DFT results

| formula | symmetry | system | functional | remark | result |
|---|---|---|---|---|---|
| epsilon-indium(II) selenide | P6̄m2 | substitutional manganese impurity at the indium site (MnIn) (site 1 of 2), 1/16 substitution | rVV10 | - | total magnetic moment per cell 4 μ_B; maximum local spin moment 3.905 μ_B |
| CoAg2Ni6Cu6 | Fmm2 | - | DFT-r2SCAN | - | DOS within ~0.4 eV of EF 0.703 states/eV per atom; spin polarization near the Fermi level -57.43 %; maximum local spin moment 1.992 μ_B; alloy formation enthalpy from the I4mm parent compounds CoNi₂Cu₂ and AgNi₂Cu₂ 30.14 meV/atom |
| Pd₁₃Te₃ | Fd3̄m | - | DFT-HSE06 | - | DOS within ~0.4 eV of EF 0.437 states/eV per atom |
| ordered Cd₀.₇₅Zn₀.₂₅Se | P4̄3m | substitutional lithium impurity at the zinc site (LiZn), 1/4 substitution | DFT (LDA) | - | ΔE_sub -0.17 eV |
| MgZr₃Ti₂ | P4/mmm | neutral antisite zirconium on the magnesium sublattice (ZrMg), supercell of 24 atoms | DFT-PBEsol | - | DOS within ~0.4 eV of EF 1.263 states/eV per atom |
| SrLaPt₂P₂(112̄0) slab | P3̄m1 | d_slab = 4.1 Å | DFT-HSE06 | - | theoretical energy band gap 0.00 eV |
| Sn3PtS8 | R-3m | neutral S-on-Sn antisite, 24-atom cell | r2SCAN+D3(BJ) | - | average outward displacement of the defect's nearest neighbors -0.083 Å; largest displacement of a host atom 0.103 Å |
| La₂ZnSi | P2₁/m | - | DFT-PBEsol | - | Debye temperature derived from elastic moduli 183.5 K |
| YBiO₃ | C2/c | substitutional tin impurity at the bismuth site (SnBi), 1/8 substitution | SOGGA | doubtful: it includes the strain energy of another functional's geometry | ΔE_sub 0.38 eV |
| Sr3Rh8B6 | Fmmm | neutral Rh vacancy (site 2 of 3), 34-atom cell | DFT-r2SCAN | - | DOS within ~0.4 eV of EF 0.255 states/eV per atom |
| Zr₂ZnN(100) slab | Cmcm | d_slab = 6.5 Å | DFT-r2SCAN | doubtful: the cells may differ in a second way, such as a distortion that only some of them made, so their differences needn't come from the stated change | DOS within ~0.2 eV of EF 0.694 states/eV per atom |
| ZrGe2O6 | P-31m | (10-11) surface, 12.4 Å film | DFT-r2SCAN | - | E_surf 1.26 J/m² |
| Zr₅TiZn₆ | Cmmm | neutral zirconium monovacancy (VZr) (site 3 of 3), 36-atom supercell, referenced to the pure elements | BEEF-vdW | doubtful: it includes the strain energy of another functional's geometry | formation energy E_f 1.67 eV |
| Heusler TiPd₂In(110) slab | - | d_slab = 4.5 Å | DFT-HSE06 | - | theoretical energy band gap 0.00 eV |
| CoRu₃Ni₄Si₄ | Pm | - | MACE-MPA-0 (machine-learned potential) | - | transverse acoustic velocity vT in polycrystalline form 3.313 km s⁻¹; Debye temperature derived from elastic moduli 485.8 K |
| CoSeBr | C2/m | sheet, 2 layers | rVV10 | - | EA 4.90 eV |